Computed values

r2SCAN predicts that Cd on Al's site in TiAl3 (space group I4/mmm) (the lowest of the inequivalent sites) has a net Bader charge of cadmium of -1.14 e, an atomic magnetic moment of cadmium of 0 μ_B, a relaxation volume of 5.6 Å³, a minimum Cd-Al distance of 2.74 Å and a minimum Cd-Ti distance of 2.92 Å.
r2SCAN gives vacancy-assisted cadmium migration in Ti2CN (space group I4_1/amd, tetragonal) (ordered alloy, substitutional on the Ti site, paired with a Ti vacancy) a q_Bader(Cd) at the transition state of 0.97 e, a transition-state cadmium magnetic moment of 0 μ_B, a transition-state relaxation volume of 11.9 Å³, a shortest Cd-C interatomic distance at the saddle point of 2.22 Å and a shortest Cd-N interatomic distance at the saddle point of 2.23 Å.
r2SCAN gives interstitial Cd in Pd2Si (space group P-62m) a net Bader charge of cadmium of 0.39 e, an atomic magnetic moment of cadmium of 0 μ_B, a relaxation volume of 22.5 Å³, a minimum Cd-Pd distance of 2.59 Å and a minimum Cd-Si distance of 2.75 Å.
r2SCAN+rVV10 predicts that Cd/h-BN free-standing monolayer with a pentagon-heptagon grain boundary, tilt angle 21.8°, homoelemental N-N bonds (one Cd atom) (landing site for approach from below) has a Cd Bader charge of 0.03 e, a Cd magnetic moment (Hirshfeld) of 0.00 μ_B, a total magnetization of 0.0 μ_B, a shortest Cd-N distance of 3.39 Å and a shortest Cd-B distance of 3.66 Å.
r2SCAN gives the cadmium–selenium complex (Cd_{In}–Se_{P}) in ZB indium phosphide (charge 0, atom: Cd with 3 P at 2.52 Å and 1 Se at 2.77 Å, part of the defect) a ground-state Bader charge of Cd of 0.62 e.
r2SCAN predicts that vacancy-assisted cadmium migration in niobium (space group Im-3m, cubic) (substituting for Nb, as a complex with a vacant Nb site) has a QTAIM charge of Cd in the ground-state configuration of -0.90 e, a Cd magnetic moment in the lowest-energy configuration of 0 μ_B, a ΔV_rel (ground state) of -5.9 Å³ and a closest Cd-Nb contact in the lowest-energy structure of 2.92 Å.
r2SCAN gives Cl on Te's site next to interstitial H in zinc-blende CdTe (space group F-43m) (charge 0, atom: Cd with 1 H at 1.87 Å, 3 Te at 2.84 to 2.97 Å and 1 Cl at 3.50 Å, 1.9 Å from the defect) a ground-state Bader charge of Cd of 0.68 e and a Δq_Bader(Cd) relative to the pristine bulk of 0.08 e.